Computed values

## O vacancy near the HfO2/SiO2/Si0.75Ge0.25(001) interface (Si0.75Ge0.25 strained to Si), 2.6 Å into the amorphous SiO2 from interface 1, the upper (001) face of Si0.75Ge0.25 against SiO2, total charge 0, reaction: among the atoms of Si-Si + HF, a step that breaks F-H and forms Hf-O, O-Hf, Si-H and Si-F
r2SCAN+rVV10 results
remark: one path at one site in one model; the reactants have a lower arrangement; not checked against measurements
relative energy of the initial state (zero: separated neutral site and HF gas molecule): 0.04 eV

## O vacancy near the interface of SiO2 on a Si0.75Ge0.25(001) layer strained to the Si lattice, 5.7 Å into the amorphous SiO2 from interface 1, total charge 0, reaction: Si-Si + HF → Si-F + H-Si
DFT (r2SCAN) results
remark: one path at one site in one model; the reactants have a lower arrangement; not checked against measurements
relative energy of the initial state (zero: separated neutral site and HF gas molecule): -0.05 eV